{"formula": "amorphous InGaZnO4 of low density (4.75 g/cm³)", "case": "In atom (bonded to 4 O; to 5 O without the defect; 2.32 Å from the defect) at an O vacancy (charge +2; the missing O was bonded to 1 In and 2 Zn; nearest metals In at 2.3 Å, Zn at 2.5 Å, Zn at 2.8 Å, Ga at 3.2 Å and Ga at 3.4 Å)", "xc": "LAK on r²SCAN geometries", "remark": "such values missed their lab check, which had only other elements; a learned potential made the glass", "C_Q(¹¹⁵In) [MHz]": 456}